CdSbBr₂ (P-3m1) by r2SCAN+D4 → mean atomic volume 31 Å^3/atom
HgSrLi₂ (Fm-3m) by r²SCAN → mean atomic volume 24 Å^3/atom